Simulation summary

- 3C-GaP, Au_Ga, charge +1, spin 3/2, about Td symmetry, nucleus: P with 3 Ga at 2.36 to 2.37 Å and 1 Au at 2.42 Å, 2.42 Å from the atom with the most spin, mean of 4 alike: HSE (remark: the ground state is unsure; the isotropic part lacks core polarization) A_iso(³¹P) 44.6 MHz, dipolar ³¹P hyperfine coupling T (A∥ = A_iso + 2T) 33.6 MHz
- ZB InP, C_P-Va_P complex, charge +1, spin 1/2, about Cs symmetry, nucleus: P with 4 In at 2.54 to 2.59 Å, 2.54 Å from the atom with the most spin, mean of 2 alike: DD-PBE0 on HSE06 geometries (remark: this charge is never the stable one; the isotropic part lacks core polarization) A_iso(³¹P) 20.5 MHz, dipolar ³¹P hyperfine coupling T (A∥ = A_iso + 2T) 8.79 MHz